Calculated properties

optB86b-vdW run on Th-Cu compound ThCu₂ in P6/mmm, (112̄0) surface plane, film thickness 10.8 Å finished: work function = 3.86 eV